First-principles data

Formula; Symmetry; System; Theory; Remark; Result
HNMe2 adsorbed on bare GaN(10-10); -; associative (non-dissociative) adsorption at 1.01 nm⁻²; ωB97M-V//r2SCAN+rVV10; not checked against measurements; adsorption energy (negative if bound) -2.03 eV
a-InGaZnO4 (low density, 4.75 g/cc); -; "Zn atom (neighbours O at 1.88, 1.96, 1.99 and 2.03 Å; nearest metal Zn at 2.73 Å), defect-free quenched configuration #6"; r²SCAN; "not checked against measurements; a learned potential made the glass"; initial-state ΔBE(Zn 1s) vs. the Zn mean in the defect-free film -0.35 eV
reaction Ru(C2H5)Cp(CO)2* → RuCp(CO)2* + C2H5* on Ru(10-11); -; -; RPBE//rev-vdW-DF2; this method puts whole depositions too far uphill; surface reaction energy ΔE, each adsorbate in its own cell -1.55 eV
bare (001) surface of the monoclinic polymorph of WO3; -; ordered monolayer of the amine C8H19N (R-NH2 → RNH2*, R = octyl), Γ = 1.84 molecules nm⁻², 1/cell; rev-vdW-DF2; not checked against measurements; "per-molecule reaction energy ΔEr (from the uncoated surface and gaseous reactant, ΔEr < 0 favorable) -2.10 eV; grafting energy per unit area from the vapour onto the ungrafted surface (negative = favourable) -3.9 eV/nm²"
amorphous indium-zinc oxide (1:3 In:Zn); -; "O atom (bonded to 1 In and 4 Zn; to 1 In and 3 Zn without the defect; 3.57 Å from the defect) at an O vacancy holding two H (charge +2; as one H on metal and a hydroxyl; the missing O was bonded to 2 In and 2 Zn; nearest metals Zn at 1.8 Å, Zn at 2.3 Å, In at 2.5 Å, In at 2.6 Å and Zn at 2.8 Å)"; r²SCAN; "not checked against measurements; a learned potential made the glass; without the cell's charged background, about 0.2 eV higher per unit of positive charge; with the core hole its sign may differ"; "initial-state ΔBE(O 1s) vs. the O mean in the defect-free film 0.41 eV; ΔEB(O 1s, initial state) with respect to the same site in the defect-free cell 0.22 eV"
Hf-doped BaTiO3 perovskite (6 Hf replacing Ti per 8 f.u.); -; one SQS supercell relaxed to zero stress, P4mm symmetry; DD-PBE0 on r2SCAN+rVV10 geometries; not checked against measurements; calculated band gap Eg 4.72 eV
hydroxylated (101) surface of α-cristobalite SiO2 with 4.9 single silanol groups nm⁻²; -; "etch step (*CH2)2(*O)SiF + H(g) → (*CH2)(*O)SiF• + *CH3 (H• breaking the Si-C back bond, from the C side; CH2 in place of two of the site's O neighbours), surface unit cell of 1.63 nm²"; r2SCAN+rVV10; -; "Bader charge of the reacting Si atom at the transition state 2.71 e; Bader charge of the reacting C atom at the transition state -1.08 e; Bader charge of the reacting H atom at the transition state -0.06 e"
H/Si0.5Ge0.5(100)-(2×1) at a coverage of one H on each dimer atom; -; "etch step (*Ge)SiH3 → *GeH + SiH2(g) (SiH2 leaving; once the site has reacted with 2 H2), Si site with initial bond lengths Si–H 1.48, 1.48, 1.49 Å and Si–Ge 2.39 Å, 1.48 and 2.39 Å bonds cleaved, 1.22 nm² cell"; HSE06-D3(BJ)//r2SCAN+rVV10 with a ωB97M-V cluster correction; "r2SCAN+rVV10 missed its lab check on desorption; may include the relief of strain in an etched pit; one random arrangement of the alloy"; reaction energy (products separated) 2.74 eV
O vacancy with added NH near the interface of amorphous HfO2 on amorphous InGaZn4O7; -; at a depth of 0.2 Å in amorphous HfO2 from interface 1; r²SCAN; "one site in one model; one charge is only metastable; the glass itself may hold the carrier; the passivant doesn't stay bonded at the defect; includes a wider rearrangement of the stack; the same calculation in HSE06 missed its lab check"; "+4/+3 trap level above the valence band edge of amorphous InGaZn4O7 0.13 eV; +3/+2 trap level above the valence band edge of amorphous InGaZn4O7 1.44 eV; +2/+1 trap level above the valence band edge of amorphous InGaZn4O7 1.82 eV"
H-loss step HCHO* → HCO* + H* on the ScSi(010) slab (Sc/Si-terminated, bulk cell edges c < a < b); -; -; harmonic transition-state theory on optB88-vdW//rev-vdW-DF2; the same calculation in rev-vdW-DF2 missed its lab check on barriers; "log10 k_fwd (s⁻¹) at 200 °C 4.7; log10 k_fwd (s⁻¹) at 300 °C 6.2; log10 k_fwd (s⁻¹) at 400 °C 7.3; log10 of the reaction probability per incident gas molecule at 300 °C 0.0"
isolated neutral Se–Rb diatomic system; -; unrestricted formalism, lowest electronic state obtained; scalar-relativistic r2SCAN; -; "⟨S^2⟩ at 2.2 Å separation 0.76; ⟨S^2⟩ at 2.4 Å separation 0.76"
bare copper(111); -; "(cyclopentadienyl)tris(dimethylamido)hafnium adsorbed on a full inhibitor layer of hexanethiol (bound by HexSH → C6H13S* + ½ H2; 6.1 per nm²), 1.48 nm² surface unit cell"; r2SCAN+rVV10; not checked against measurements; adsorption energy for molecular (undissociated) adsorption, negative if favourable -0.51 eV
Mo3Al; Pm-3n; (110) surface, outer planes as cut: Mo2/Mo2/Al2/Mo2 at depths of 0.0/0.9/1.8/2.6 Å; optB88-vdW//rev-vdW-DF2; not checked against measurements; WF 4.66 eV
freestanding ZrO2 membrane with (-111) faces and 8 cation layers, derived from the monoclinic P21/c polymorph; -; in-plane lattice constants optimized, areas taken before relaxation, unpassivated; one-shot HSE06 on r2SCAN+rVV10 orbitals and geometries; "not checked against measurements; the k-mesh can miss a band edge"; "energy from the valence band maximum to the vacuum level (average of both surfaces) 7.64 eV; average electron affinity (EA) of the top and bottom surfaces 2.61 eV; calculated band gap Eg (counting any surface states) 5.03 eV"
AlN(0001) with three NH2 and one NH3 per four surface Al atoms (one adsorbate on each); -; band of the less bonded N-H stretch of hydrogen-bonded NH2 bonded to Al (3 modes per cell), 1.0 nm² supercell; rev-vdW-DF2; the slab has an unscreened polarization field; mean harmonic wavenumber weighted by IR intensity 3416 cm⁻¹
pseudomorphic Zn/TiN(100) with a clean substrate surface; -; -; r2SCAN+rVV10; this method missed its lab check on wetting; "differential formation energy per atom of monolayer 1, unstrained bulk metal reference (wetting if negative) 0.53 eV; ΔEf (ML 2) per atom vs. unstrained bulk metal 0.05 eV; ΔEf (ML 3) per atom vs. unstrained bulk metal 0.07 eV; areal energy cost of depositing the first monolayer from the bulk metal (negative if favorable) 0.96 J m⁻²; Eb(1 ML) = (E_slab + N E_atom − EML/slab)/N 1.15 eV"
Sc single atom on suspended monolayer h-BN with a single V_B defect; -; -; rev-vdW-DF2 on r2SCAN+rVV10 geometries; "not checked against measurements; leaving the opening costs more"; trans-sheet penetration energy barrier measured from the as-landed position 2.17 eV
isolated neutral Mo–Os diatomic system; -; lowest electronic state found, relative to the separated-atom limit; scalar-relativistic r2SCAN; "not checked against measurements; lacks spin-orbit coupling, which matters here"; "E_int at R = 1.8 Å -1.674 eV; E_int at R = 2 Å -3.230 eV"
NbSi2 (niobium disilicide); P6222; Nb-rich by 0.2 at.%; PBEsol + dilute-defect thermodynamics; "the same calculation in r2SCAN missed its lab check on diffusion in compounds; a lower path may exist"; "effective diffusion activation energy, Nb vacancy mechanism, c direction, 300 °C, including vacancy formation and migration 9.51 eV; Arrhenius activation energy of Dc for the Si antisite-vacancy pair at 300 °C, including defect formation and migration 15.16 eV; total effective activation energy along c for diffusion by vacancy pairs (divacancies) at 300 °C, formation plus migration 8.28 eV"
amorphous In-Ga-Zn oxide (In:Ga:Zn = 2:2:1); -; O atom (neighbours Ga at 1.84 Å (which has 4 O), In at 2.17 Å (6 O), In at 2.22 Å (6 O)), defect-free, quenched sample 3, 1 eV broadening, energy scale calibrated to ZnO's measured peak; LAK with a full core hole on r2SCAN geometries; "such values missed their lab check; a learned potential made the glass"; "photon energy at which the O K-edge absorption cross section first reaches 0.25 Mb 531.68 eV; O K-edge XAS centroid (528–548 eV) 538.02 eV; O K-edge XAS peak position (1st of 2 peaks) 533.5 eV; O K-edge absorption peak energy (2nd of 2 peaks) 536.8 eV"
the reaction Zr(Cp)* + H* → Zr* + CpH* on Si-terminated ZrSi2(021) (axes c < a < b); -; -; RPBE//rev-vdW-DF2; only an estimate, as no saddle converged; Ea relative to separately adsorbed reactants 3.54 eV
Ni5Ga3Sn2; Cmcm; after r2SCAN structural relaxation, unit cell with a < c < b; HSE06 + Boltzmann transport with a constant relaxation time; "the same calculation in r2SCAN missed its lab check on Hall coefficients for a constant mean free path; so anisotropic that a polycrystal's value can lie far from the mean"; "295 K ordinary Hall coeff. (low field, B along a, − for electrons, + for holes) 1.60 ×10⁻¹⁰ m³/C; 295 K ordinary Hall coeff. (low field, B along b, − for electrons, + for holes) 0.607 ×10⁻¹⁰ m³/C; ordinary weak-field Hall coefficient at 295 K with the field along the c axis (negative for electron-like carriers) 1.09 ×10⁻¹⁰ m³/C; direction-averaged ordinary low-field Hall coefficient RH at 295 K (negative for electrons) 1.10 ×10⁻¹⁰ m³/C"
the gas-phase ligand exchange CuCl + BH3 → CuH + BH2Cl; -; -; PBE0-D3(BJ)//ωB97X-D3(BJ); not checked against measurements; ΔH_rxn at 298 K 15.2 kJ/mol
the reaction CHCCHCCH* → CHCCH* + CHC* on Mo(110); -; -; optB88-vdW//rev-vdW-DF2; not checked against measurements; surface reaction energy ΔE, each adsorbate in its own cell -0.32 eV
electron-attachment-induced fragmentation of vapor-phase RhOF2 into RhF2⁻ and neutral O; -; -; PBE0-D3(BJ)//ωB97X-D3(BJ); not checked against measurements; 0 K thermochemical limit for the reaction 0.60 eV
ZrCl4 on pristine rutile-type TiO2(110); -; coverage 0.87 per nm², reacted: split into ZrCl3 (on O and Ti) and Cl (on Ti), 1 Zr-Cl bond opened; rev-vdW-DF2//r2SCAN+rVV10; "not checked against measurements; depends on the slab's thickness; other products may be lower"; reaction energy for chemisorption from the gas, with reaction at the surface (negative = exothermic) -2.65 eV
B-Ta2O5; C2/c; Si on O's site, on the 4e site with 2 Ta neighbours at a mean 1.91 Å; r2SCAN with HSE06 band edges; "a lower state may be missing; an unsure finite-size correction; the host's gap is unsure"; "(6+/4+) charge transition level above the VBM 3.71 eV; (6+/4+) charge transition level below the CBM 1.03 eV"
graphite (0001); -; one impact of a neutral 5 eV Ar atom, incidence angle 45° from the surface normal, impact parameters 1.90 and 0.92 Å to two top-layer C atoms, slab at 0 K; r2SCAN molecular dynamics; "the total energy wasn't well conserved; one trajectory, not a mean"; "final KE of the retained atoms (t = 224 fs) 1.42 eV; rise in the system's potential energy when the run ends at 224 fs 0.50 eV; cumulative energy removed by heat-bath damping at the end of the run (t = 224 fs) 0.50 eV"
[Fe(C2H4NO2)(H2O)4]²⁺(aq); -; "octahedral, sextet, ligand bound by 1 O on N and 1 carbonyl O, protonated at amide N; ligand, in any protonation state: acetohydroxamate"; ωB97M-V/SMD//B3LYP-D4 with no outer waters; -; "Wiberg bond order from Fe to the ligand's O on N 0.58; Wiberg bond order from Fe to the ligand's carbonyl O 0.30; lowest Fe–O(H2O) WBI 0.20; highest Wiberg bond index (WBI) between Fe and a coordinated water molecule 0.21"
glassy Ga2O3; -; "O atom (bonded to 3 Ga; 2.42 Å from the defect) at interstitial H (charge +1; as a hydroxyl; nearest metals Ga at 2.5 Å, Ga at 2.6 Å, Ga at 2.9 Å, Ga at 3.0 Å and Ga at 3.3 Å)"; HSE06 on r2SCAN geometries; "such values missed their lab check; a learned potential made the glass"; C_Q (e²qQ/h) of ¹⁷O 5.49 MHz
clean (100)-oriented TiN surface; -; bis(tert-butylimido)bis(dimethylamido)molybdenum adsorbed, 1.78 nm² surface unit cell; rev-vdW-DF2//r2SCAN+rVV10; not checked against measurements; adsorption energy for molecular (undissociated) adsorption, negative if favourable -3.51 eV
a-In–Ga–Zn–O with cation ratio In:Ga:Zn = 3:1:1; -; O atom (bonded to 2 In, 1 Ga and 1 Zn at 1.85 to 2.25 Å), defect-free quenched configuration #2; r²SCAN; "such values missed their lab check; a learned potential made the glass"; "C_Q (e²qQ/h) of ¹⁷O 3.06 MHz; asymmetry parameter η of the electric field gradient tensor 0.42"